1. gaseous V(NtBu)(OH)3: PBE0-D3(BJ) V-N bond length (central atom to ligand) 1.604 Å, V-O bond length (central atom to ligand) 1.779 Å, intrinsic atomic orbital charge on the central V 1.42 e, atoms-in-molecules (AIM) charge of the central V atom 2.20 e